| Crystal | System | Functional | Remark | Relative energy E_rel (reference: R3m structure) [meV/atom] |
|---|---|---|---|---|
| 2H-silicon carbide | started as wurtzite | r2SCAN+rVV10 | doubtful: it includes the strain energy of another functional's geometry | 4.37 |